Calculated properties

PBE0-D3(BJ)//ωB97X-D3(BJ) gives the gas-phase dissociative electron attachment e⁻ + SiF2(NEtMe) → SiF(NEtMe)⁻ + F (remark: not checked against measurements) a thermochemical threshold energy at 0 K of 4.63 eV. HSE06 predicts that the F$_{i}$ defect in ZnGaInO$_{4}$ in No. 10 (Ga and Zn ordered in rows, charge +2, spin 3/2, about Cs symmetry, nucleus: F with 1 Ga at 1.92 Å and 2 Zn at 1.99 to 2.00 Å, part of the defect, 4.45 Å from the atom with the most spin) (remark: in a test radical the isotropic part was over 25% off the all-electron value) has an isotropic ¹⁹F hyperfine coupling a of 16.5 MHz and an axial ¹⁹F hyperfine coupling b (A∥ = a + 2b) of -14.0 MHz.